Simulation summary

Ti2CN4 (P-3m1) by GLLB-SC → mean electron effective mass 1.06 electron masses